Simulation summary

crystal, symmetry, method, result
CuTi4Zn3, P4/mmm, DFT (r2SCAN), electric field gradient (EFG) Vzz at titanium nuclei 1.96 ×10²¹ V/m²; titanium electric field gradient (EFG) asymmetry parameter 0.30; absolute value of the nuclear quadrupole coupling constant of titanium 11.7 MHz; highest Ti NQR frequency 2.49 MHz; electric field gradient (EFG) Vzz at copper nuclei -3.39 ×10²¹ V/m²; copper electric field gradient (EFG) asymmetry parameter 0.00
Rb2YGaBr6, P21/c, r²SCAN+rVV10, electric field gradient (EFG) Vzz at rubidium nuclei -1.32 ×10²¹ V/m²; rubidium electric field gradient (EFG) asymmetry parameter 0.30; absolute value of the nuclear quadrupole coupling constant of rubidium 4.25 MHz; highest Rb NQR frequency 2.16 MHz; electric field gradient (EFG) Vzz at yttrium nuclei 0.90 ×10²¹ V/m²; yttrium electric field gradient (EFG) asymmetry parameter 0.47
FeNb6Sn, Pm-3, DFT (r2SCAN), electric field gradient (EFG) Vzz at niobium nuclei 11.9 ×10²¹ V/m²; niobium electric field gradient (EFG) asymmetry parameter 0.64; absolute value of the nuclear quadrupole coupling constant of niobium 92.5 MHz; highest Nb NQR frequency 14.9 MHz; electric field gradient (EFG) Vzz at iron nuclei 0.45 ×10²¹ V/m²; iron electric field gradient (EFG) asymmetry parameter 0.90
C6H15Cu6NS5, P-1, r²SCAN+rVV10, electric field gradient (EFG) Vzz at nitrogen nuclei -5.85 ×10²¹ V/m²; nitrogen electric field gradient (EFG) asymmetry parameter 0.13; absolute value of the nuclear quadrupole coupling constant of nitrogen 2.89 MHz; highest N NQR frequency 2.26 MHz
CaO8S2Sn, P-3m1, DFT (r2SCAN), electric field gradient (EFG) Vzz at sulfur nuclei -1.79 ×10²¹ V/m²; sulfur electric field gradient (EFG) asymmetry parameter 0.00; absolute value of the nuclear quadrupole coupling constant of sulfur 3.01 MHz; highest S NQR frequency 1.50 MHz
ErKMo2O8, Pbcn, DFT (r2SCAN), electric field gradient (EFG) Vzz at potassium nuclei 1.46 ×10²¹ V/m²; potassium electric field gradient (EFG) asymmetry parameter 0.32; absolute value of the nuclear quadrupole coupling constant of potassium 2.13 MHz; highest K NQR frequency 1.08 MHz; electric field gradient (EFG) Vzz at molybdenum nuclei -8.76 ×10²¹ V/m²; molybdenum electric field gradient (EFG) asymmetry parameter 0.44
LaP2Pt2, P4/nmm, DFT (r2SCAN), electric field gradient (EFG) Vzz at lanthanum nuclei -4.15 ×10²¹ V/m²; lanthanum electric field gradient (EFG) asymmetry parameter 0.00; absolute value of the nuclear quadrupole coupling constant of lanthanum 20.7 MHz; highest La NQR frequency 4.43 MHz
AlCr5Ta6, Immm, DFT (r2SCAN), electric field gradient (EFG) Vzz at aluminum nuclei 0.23 ×10²¹ V/m²; aluminum electric field gradient (EFG) asymmetry parameter 0.56; absolute value of the nuclear quadrupole coupling constant of aluminum 0.824 MHz; highest Al NQR frequency 0.235 MHz
Ag2Ga8Rh, C2/m, DFT (r2SCAN), electric field gradient (EFG) Vzz at rhodium nuclei -3.46 ×10²¹ V/m²; rhodium electric field gradient (EFG) asymmetry parameter 0.51; electric field gradient (EFG) Vzz at silver nuclei 5.03 ×10²¹ V/m²; silver electric field gradient (EFG) asymmetry parameter 0.75
AlAsO3, R-3, r²SCAN+rVV10, electric field gradient (EFG) Vzz at aluminum nuclei 0.32 ×10²¹ V/m²; aluminum electric field gradient (EFG) asymmetry parameter 0.00; absolute value of the nuclear quadrupole coupling constant of aluminum 1.12 MHz; highest Al NQR frequency 0.336 MHz; electric field gradient (EFG) Vzz at arsenic nuclei -27.9 ×10²¹ V/m²; arsenic electric field gradient (EFG) asymmetry parameter 0.00
C2GeV4Zn, P-6m2, DFT (r2SCAN), electric field gradient (EFG) Vzz at zinc nuclei -6.83 ×10²¹ V/m²; zinc electric field gradient (EFG) asymmetry parameter 0.00; absolute value of the nuclear quadrupole coupling constant of zinc 20.1 MHz; highest Zn NQR frequency 6.04 MHz; electric field gradient (EFG) Vzz at germanium nuclei -18.2 ×10²¹ V/m²; germanium electric field gradient (EFG) asymmetry parameter 0.00
hodgkinsonite (H2MnO6SiZn2), -, r²SCAN+U, electric field gradient (EFG) Vzz at manganese nuclei 2.74 ×10²¹ V/m²; manganese electric field gradient (EFG) asymmetry parameter 0.46; absolute value of the nuclear quadrupole coupling constant of manganese 21.9 MHz; highest Mn NQR frequency 6.32 MHz; electric field gradient (EFG) Vzz at silicon nuclei 0.78 ×10²¹ V/m²; silicon electric field gradient (EFG) asymmetry parameter 0.34
Sr3Pd3Si2, Pnma, DFT (r2SCAN), electric field gradient (EFG) Vzz at silicon nuclei 1.46 ×10²¹ V/m²; silicon electric field gradient (EFG) asymmetry parameter 0.92
As2Pd8Se, C2/m, DFT (r2SCAN), electric field gradient (EFG) Vzz at arsenic nuclei 2.90 ×10²¹ V/m²; arsenic electric field gradient (EFG) asymmetry parameter 0.89; absolute value of the nuclear quadrupole coupling constant of arsenic 21.8 MHz; highest As NQR frequency 12.3 MHz; electric field gradient (EFG) Vzz at selenium nuclei 2.13 ×10²¹ V/m²; selenium electric field gradient (EFG) asymmetry parameter 0.32
CoCuF6Tl2, I4/mmm, r²SCAN+U, electric field gradient (EFG) Vzz at thallium nuclei -1.37 ×10²¹ V/m²; thallium electric field gradient (EFG) asymmetry parameter 0.09; electric field gradient (EFG) Vzz at copper nuclei 24.7 ×10²¹ V/m²; copper electric field gradient (EFG) asymmetry parameter 0.01; absolute value of the nuclear quadrupole coupling constant of copper 131 MHz; highest Cu NQR frequency 65.7 MHz
Au6Ca3CuGe4, Imm2, DFT (r2SCAN), electric field gradient (EFG) Vzz at copper nuclei 3.15 ×10²¹ V/m²; copper electric field gradient (EFG) asymmetry parameter 0.59; absolute value of the nuclear quadrupole coupling constant of copper 16.7 MHz; highest Cu NQR frequency 8.84 MHz
Y2Ru3Ga, R-3m, DFT (r2SCAN), electric field gradient (EFG) Vzz at gallium nuclei -7.23 ×10²¹ V/m²; gallium electric field gradient (EFG) asymmetry parameter 0.00; absolute value of the nuclear quadrupole coupling constant of gallium 29.9 MHz; highest Ga NQR frequency 15.0 MHz
B2Eu3S6, C2/c, DFT (r2SCAN), electric field gradient (EFG) Vzz at boron nuclei 2.35 ×10²¹ V/m²; boron electric field gradient (EFG) asymmetry parameter 0.04; absolute value of the nuclear quadrupole coupling constant of boron 2.31 MHz; highest B NQR frequency 1.15 MHz
AlNY2Zr, P4/mmm, DFT (r2SCAN), electric field gradient (EFG) Vzz at aluminum nuclei -0.80 ×10²¹ V/m²; aluminum electric field gradient (EFG) asymmetry parameter 0.00; absolute value of the nuclear quadrupole coupling constant of aluminum 2.85 MHz; highest Al NQR frequency 0.855 MHz; electric field gradient (EFG) Vzz at nitrogen nuclei -1.10 ×10²¹ V/m²; nitrogen electric field gradient (EFG) asymmetry parameter 0.00
LaO8Rh4, C2/m, DFT (r2SCAN), electric field gradient (EFG) Vzz at lanthanum nuclei -25.7 ×10²¹ V/m²; lanthanum electric field gradient (EFG) asymmetry parameter 0.15; absolute value of the nuclear quadrupole coupling constant of lanthanum 128 MHz; highest La NQR frequency 27.3 MHz
Sn3Te4Tl2, C2/m, r²SCAN+rVV10, electric field gradient (EFG) Vzz at thallium nuclei -6.83 ×10²¹ V/m²; thallium electric field gradient (EFG) asymmetry parameter 0.38
CsBBr4, Cmcm, r²SCAN+rVV10, electric field gradient (EFG) Vzz at cesium nuclei 2.47 ×10²¹ V/m²; cesium electric field gradient (EFG) asymmetry parameter 0.61; absolute value of the nuclear quadrupole coupling constant of cesium 0.205 MHz; highest Cs NQR frequency 0.042 MHz; electric field gradient (EFG) Vzz at boron nuclei -0.008 ×10²¹ V/m²; boron electric field gradient (EFG) asymmetry parameter 0.80
AgBr2GaI2, P1, r²SCAN+rVV10, electric field gradient (EFG) Vzz at silver nuclei 1.17 ×10²¹ V/m²; silver electric field gradient (EFG) asymmetry parameter 0.75; electric field gradient (EFG) Vzz at gallium nuclei 0.68 ×10²¹ V/m²; gallium electric field gradient (EFG) asymmetry parameter 0.41; absolute value of the nuclear quadrupole coupling constant of gallium 2.82 MHz; highest Ga NQR frequency 1.45 MHz
Sb2Se2Te, Pnma, r²SCAN+rVV10, electric field gradient (EFG) Vzz at tellurium nuclei -57.5 ×10²¹ V/m²; tellurium electric field gradient (EFG) asymmetry parameter 0.24